Compound; Symmetry; System; Method; Remark; E_surf [J/m2]
GdGa2; P6/mmm; (11-20) face, 8.4 Å film; LDA; doubtful: it includes the strain energy of another functional's geometry; 1.55